orthorhombic Mn$_3$Al$_5$ intermetallic (Cmmm), +1.5% biaxial strain in the (001) plane, other dimensions held by r2SCAN -> DOS near E$_F$ (about ±0.4 eV) 0.375 states/eV per atom, maximum atom-resolved spin moment 3.074 μB
tetragonal La$_2$CdZnP$_2$O$_2$ (P$\bar{4}$m2) by HSE06 -> computed lowest direct bandgap 1.839 eV, orientationally averaged effective hole mass (harmonic average) 0.418 mₑ
ordered CdS₀.₂Se₀.₂Te₀.₆ (#160), R3m ordering, 7% unlike pairs by SevenNet-l3i5 (machine-learned potential) -> relative energy vs. the R3m ordering with 14% heteroatomic pairs 0.334 meV/atom
monoclinic C$_6$F$_4$BrNO (P2$_1$) by rVV10 -> enthalpy of formation -0.5 eV atom⁻¹